Calculated properties

At the r2SCAN on r2SCAN+rVV10 geometries level, a C atom (in C9H22N3, which has no bond to the surface; bonded to 3 H and C; one of 4 alike) of reacted N,N'-diisopropyl-N'',N''-dimethylguanidine (turned into C9H22N3 (with H from the slab, with no bond to the surface)) on α-cristobalite SiO2(101) with 4.9 single silanols per nm² (coverage 0.61 per nm²) (remark: other products may be lower) shows a Bader charge of C (ground state) of 0.12 e, a Bader charge of C (with the core hole, counting its charge) of -1.09 e, an adsorbate's gain of Bader electrons with the core hole (which overstates the charge transfer) of 0.05 and a range of the initial-state C 1s shifts over the like atoms (highest less lowest) of 0.58 eV.

At the r2SCAN on r2SCAN+rVV10 geometries level, a C atom (in a molecule with no bond to the surface; bonded to 2 O and C) of intact adsorbed CF3COOH on am-Al₂O₃ with a surface OH concentration of 7.2 per nm² (areal coverage of 0.90 per square nanometer) (remark: one small patch, and a learned potential made the glass; the surface is metastable, as it has a lower form; at best metastable, as a reacted form is lower) shows a Bader charge of C (ground state) of 1.80 e.

At the r2SCAN on r2SCAN+rVV10 geometries level, a C atom (in C4H10Ga; bonded to 3 H and C; one of 2 alike) of reacted GaEt3 (split into C4H10Ga (on Ru) and C2H5 (on Ru)) on Ru(0001)-(2×2) with 0.25 ML of O in hcp sites (areal coverage of 0.99 per square nanometer) (remark: other products may be lower) shows a Bader charge of C (ground state) of -0.03 e, a Bader charge of C (with the core hole, counting its charge) of -1.12 e and an adsorbate's gain of Bader electrons with the core hole (which overstates the charge transfer) of 0.53.

At the r2SCAN on r2SCAN+rVV10 geometries level, a C atom (bonded to 3 H and In; C-In 2.18 Å; one of 2 alike) of intact adsorbed InMe3 on half-monolayer (2×1) phase of O in triply coordinated sites on Mo(110) (areal coverage of 0.89 per square nanometer) (remark: at best metastable, as a reacted form is lower) shows a Bader charge of C (ground state) of -0.39 e, a Bader charge of C (with the core hole, counting its charge) of -1.21 e and an adsorbate's gain of Bader electrons with the core hole (which overstates the charge transfer) of 0.25.

According to r²SCAN, C replacing Si at the coherent twin interface with (111) twin plane in cubic SiC [F4̄3m] (ortho-twin, in the 0 charge state) has a Bader charge of C (on the site nearest the fault plane) of 0.08 e, a distance from C to its nearest atom (on the site nearest the fault plane) of 1.68 Å, a Bader charge of C (far from the fault) of 0.08 e, a distance from C to its nearest atom (far from the fault) of 1.676 Å and a relaxation volume (far from the fault) of -9.6 Å³.

At the r2SCAN on r2SCAN+rVV10 geometries level, a C atom (in C2H5O2; bonded to 3 H and C) of reacted acetic acid (turned into C2H5O2 (with H from the slab, on Si)) on H–Si(110) (one Si–H bond per top-layer atom) (areal coverage of 0.80 per square nanometer) (remark: other products may be lower) shows a Bader charge of C (ground state) of -0.02 e, a Bader charge of C (with the core hole, counting its charge) of -1.13 e and an adsorbate's gain of Bader electrons with the core hole (which overstates the charge transfer) of 0.12.

At the r2SCAN on r2SCAN+rVV10 geometries level, a C atom (in C5H13O2Si; bonded to 2 H, C and Si) of the adsorbed product of the step N-H* + Si(nPr)(OMe)3 → N-Si(nPr)(OMe)2* + MeOH on β-Si₃N₄(0001) slab terminated by 6.0 NH₂ and 6.0 NH per square nanometer of surface (areal coverage of 0.67 per square nanometer) (remark: the product may have lower forms) shows a Bader charge of C (ground state) of -0.66 e, a Bader charge of C (with the core hole, counting its charge) of -1.38 e and an adsorbate's gain of Bader electrons with the core hole (which overstates the charge transfer) of 0.10.

According to r2SCAN on r2SCAN+rVV10 geometries, a C atom (bonded to 3 H and C; one of 6 alike) of gaseous tris(acetylacetonato)indium (In(acac)3) (isolated-molecule calculation) has a Bader charge of C (ground state) of -0.03 e and a Bader charge of C (with the core hole, counting its charge) of -1.12 e.

At the r2SCAN on r2SCAN+rVV10 geometries level, a C atom (bonded to 3 F and C; C-F 1.34 to 1.35 Å, C-C 1.52 Å) of intact adsorbed hexafluoroacetylacetone (enol) on bare, unpassivated (001) surface of the C54 polymorph of TiSi₂ (areal coverage of 0.64 per square nanometer) (remark: the thin slab distorts; the surface is metastable, as it has a lower form) shows a Bader charge of C (ground state) of 1.83 e, a Bader charge of C (with the core hole, counting its charge) of 0.79 e and an adsorbate's gain of Bader electrons with the core hole (which overstates the charge transfer) of 0.62.

At the r²SCAN level, F incorporated on the O sublattice paired with C incorporated on the O sublattice in m-HfO₂ (charge -1, on the O site with 4 Hf at 2.14 to 2.25 Å and the O site with 3 Hf at 2.04 to 2.14 Å, atom: C with 4 Hf at 2.11 to 2.14 Å, 1 F at 2.60 Å and 2 O at 2.68 to 2.73 Å, part of the defect) shows a Bader charge of C (ground state) of -1.84 e.

At the r²SCAN level, carbon trapped by the silicon vacancy in orthorhombic Ni₂Si [Pnma] (C coordinated by 6 Ni) shows a Bader charge of C of -0.77 e and a Bader volume of C of 8.4 Å³.

At the r2SCAN on r2SCAN+rVV10 geometries level, a C atom (bonded to H, 2 C and Ru; one of 9 alike) of intact adsorbed RuCp2 on Ir(111)-(2×2) with 0.25 ML of O in fcc sites (areal coverage of 0.98 per square nanometer) (remark: partly dissociated, with a bond stretched by over 18%) shows a Bader charge of C (ground state) of -0.03 e and a range of the initial-state C 1s shifts over the like atoms (highest less lowest) of 0.28 eV.